{"compound": "freestanding (011)-oriented Hf0.5Zr0.5O2 thin film 8 cation layers thick, cut from the ferroelectric orthorhombic Pca2_1 phase", "system": "polar axis c, Hf and Zr in alternate planes, 1×2 cell, with 1 × (F⁻ added on the positive face and O replaced by F on the negative face) per 75 Å² cell", "method": "PBEsol on r2SCAN+rVV10 geometries", "remark": "not checked against measurements; includes the effect of the field from its faces' net charge; the bare film is only metastable", "energy change from the bare film (per pair of charges put on the faces, taking up HF and giving off H2O, negative if favorable) [eV]": -4.240}
{"compound": "freestanding (011)-oriented ZrO2 thin film 8 cation layers thick, cut from the ferroelectric orthorhombic Pca2_1 phase", "system": "polar axis c, with 3 NH3 taken up on each face per 38 Å² cell", "method": "one-shot HSE06 on r2SCAN+rVV10 orbitals and geometries", "remark": "not checked against measurements; includes the effect of the field from its faces' net charge; the bare film is only metastable; it may have no barrier to the lower form; only metastable", "energy change from the bare film (per NH3 taken up, negative if favorable) [eV]": -0.804}